Simulation summary

* freestanding HfO$_{2}$ membrane with (011) faces and 8 cation layers, derived from the polar oIII polymorph (Pca2_1), c-axis polarization, 5 H$_{2}$O added to each side of the slab, in-plane cell area 37 Å²: r2SCAN+rVV10 (remark: not checked against measurements) cation layer 1–2 spacing (numbering from the +P face) 1.621 angstrom, cation layer 2–3 spacing (numbering from the +P face) 1.846 angstrom, cation layer 3–4 spacing (numbering from the +P face) 1.779 angstrom, cation layer 4–5 spacing (numbering from the +P face) 1.802 angstrom, cation layer 5–6 spacing (numbering from the +P face) 1.787 angstrom, cation layer 6–7 spacing (numbering from the +P face) 1.762 angstrom
* freestanding ($\bar{1}$11)-oriented monoclinic Hf$_{0.5}$Zr$_{0.5}$O$_{2}$ (P21/c) thin film with a thickness of 5 cation layers, layered Hf/Zr ordering, 1 adsorbed HF per face, 44 Å² surface cell: r2SCAN+rVV10 (remark: not checked against measurements; sensitive to the arrangement of H) cation interlayer distance d_1,2, counted from the higher-vacuum-level face 3.121 angstrom, cation interlayer distance d_2,3, counted from the higher-vacuum-level face 3.142 angstrom, cation interlayer distance d_3,4, counted from the higher-vacuum-level face 3.143 angstrom, cation interlayer distance d_4,5, counted from the higher-vacuum-level face 3.130 angstrom